DFT results

CoNiSi4 [R-3m], neutral Ni vacancy, 24-atom cell by DFT-PBE => density of states within about 0.4 eV of the Fermi energy 0.249 states/eV per atom
AlAs₂Sc [R3̄m] by revPBE => density of states within about 0.4 eV of the Fermi energy 0.213 states/eV per atom
As₃Hf₂Si [P4̄m2] by DFT-r2SCAN => density of states within about 0.4 eV of the Fermi energy 0.281 states/eV per atom
AlRu₂Ti [P4/mmm] by DFT-PBEsol (remark: doubtful: the average over energy may be far from the value at the Fermi level itself, and can even change the other way) => density of states within about 0.4 eV of the Fermi energy 0.547 states/eV per atom
In [P63/mmc] by PBE+D3(BJ) => density of states within about 0.4 eV of the Fermi energy 0.463 states/eV per atom
ordered AlP₀.₇₅Sb₀.₂₅ [R3m] by DFT-r2SCAN => density of states within about 0.4 eV of the Fermi energy 0.029 states/eV per atom
GeSSe [P3̄m1] by PBE+D3(BJ) => density of states within about 0.4 eV of the Fermi energy 0.213 states/eV per atom
ordered Sn₀.₁Ge₀.₇Si₀.₂ [Cm], neutral antisite germanium on the silicon sublattice (GeSi) (next to 3 Ge and 1 Sn), simulation box of 40 atoms by DFT-PBEsol => density of states within about 0.4 eV of the Fermi energy 0.070 states/eV per atom
ordered KAg₄Te₁.₅Se₁.₅ [Pmm2], lanthanum substitutional on potassium (LaK) (19-fold site), 1 of 4 replaced by optB86b-vdW => density of states within about 0.4 eV of the Fermi energy 0.224 states/eV per atom
AlHf [P4/mmm] by DFT-r2SCAN => density of states within about 0.4 eV of the Fermi energy 0.654 states/eV per atom
Bi₂Ge₃Te₆ [Cm] by rVV10 => density of states within about 0.4 eV of the Fermi energy 0.208 states/eV per atom
MoSTe [Pm], bismuth substitutional on tellurium (BiTe) (site 2 of 4), dopant: Bi, 25% by DFT (LDA) => density of states within about 0.4 eV of the Fermi energy 0.483 states/eV per atom
Cu3Au-type Ag₃In by DFT-PBEsol (remark: doubtful: the k-mesh, or the interpolation on it, may be too coarse) => density of states within about 0.4 eV of the Fermi energy 0.298 states/eV per atom
Co₃Ir [Pmm2] by DFT-r2SCAN => density of states within about 0.4 eV of the Fermi energy 0.857 states/eV per atom, spin polarisation near the Fermi level -47.60 %, maximum spin magnetic moment on a single atom 2.070 Bohr magnetons
HfTe2 [P-3m1] by PBE+D3(BJ) => density of states within about 0.4 eV of the Fermi energy 0.273 states/eV per atom
1T-Se₂Ti [P3̄m1], sulfur substitutional on selenium (SSe), 1 of 18 replaced by PBE+D3(BJ) => density of states within about 0.4 eV of the Fermi energy 0.315 states/eV per atom
NiPdSi₂ [P2₁/m], gallium substitutional on silicon (GaSi) (8-fold site), dopant: Ga, 12.5% by DFT-r2SCAN => density of states within about 0.4 eV of the Fermi energy 0.282 states/eV per atom
NiPd₂PtSi₄ [P4mm], antimony substitutional on silicon (SbSi) (next to 4 Ni, 1 Pd, 1 Pt and 4 Si), 25% Sb doping, -2.4% biaxial strain in the (001) plane by DFT-PBE (remark: doubtful: it relaxed to a cell whose proportions differ from the given one's by over 8%) => density of states within about 0.4 eV of the Fermi energy 0.450 states/eV per atom
cubic Nb₃Sn, cadmium substitutional on tin (CdSn), 1 of 8 replaced by r2SCAN+rVV10 (remark: doubtful) => density of states within about 0.4 eV of the Fermi energy 1.068 states/eV per atom
Pd₄PtSr [Cmmm] by DFT-PBE => density of states within about 0.4 eV of the Fermi energy 0.845 states/eV per atom, mixing energy relative to SrPt₅ and SrPd₅ in the P6/mmm structure -16.26 meV/atom
Bi₃In₂Sb [P6̄m2], germanium substitutional on indium (GeIn), 1 of 8 replaced by DFT-PBEsol => density of states within about 0.4 eV of the Fermi energy 0.560 states/eV per atom
ordered TiTa₀.₅Nb₀.₅Ru₂ [P4/mmm], hafnium substitutional on tantalum (HfTa), 1 of 4 replaced by DFT-PBEsol (remark: doubtful) => density of states within about 0.4 eV of the Fermi energy 0.727 states/eV per atom
VGaO3 [R-3] by vdW-DF2 (remark: doubtful) => density of states within about 0.4 eV of the Fermi energy 0.394 states/eV per atom, spin polarisation near the Fermi level 99.57 %
ordered CuS₀.₅Se₀.₅ [P3m1] by DFT-PBE => density of states within about 0.4 eV of the Fermi energy 0.328 states/eV per atom
HfN₃TiZr [P3m1], neutral antisite titanium on the hafnium sublattice (TiHf), simulation box of 24 atoms by DFT (LDA) => density of states within about 0.4 eV of the Fermi energy 0.372 states/eV per atom
B2 MgY, silver substitutional on yttrium (AgY), 1 of 16 replaced by DFT (LDA) => density of states within about 0.4 eV of the Fermi energy 1.023 states/eV per atom
TaWS4 [P-3m1], neutral S-on-Ta antisite, 36-atom cell by DFT (LDA) => density of states within about 0.4 eV of the Fermi energy 0.282 states/eV per atom
CGe₂Si₅Sn₂ [Imm2] by DFT-r2SCAN => density of states within about 0.4 eV of the Fermi energy 0.128 states/eV per atom
ordered Ta₀.₈Nb₀.₂N [P6̄m2], zirconium substitutional on niobium (ZrNb), 1 of 4 replaced by DFT-r2SCAN (remark: doubtful) => density of states within about 0.4 eV of the Fermi energy 0.119 states/eV per atom
OPa₄S₇ [P4̄3m] by DFT (LDA) => density of states within about 0.4 eV of the Fermi energy 1.825 states/eV per atom, spin polarisation near the Fermi level 30.61 %, maximum spin magnetic moment on a single atom 0.638 Bohr magnetons
CuMn₃N [R3̄m] by DFT-r2SCAN (remark: not the ground state) => density of states within about 0.4 eV of the Fermi energy 0.450 states/eV per atom, spin polarisation near the Fermi level 5.79 %, maximum spin magnetic moment on a single atom 3.246 Bohr magnetons; vs observed: CuMn3N (tetragonal, P4/mmm): ordered moment 2.85 μB (for Mn, Mn I and II sites, approximate)
Cd₆S₅Se [P3̄m1], arsenic substitutional on sulfur (AsS) (site 2 of 3), 1 of 15 replaced by DFT-PBEsol (remark: doubtful) => density of states within about 0.4 eV of the Fermi energy 0.196 states/eV per atom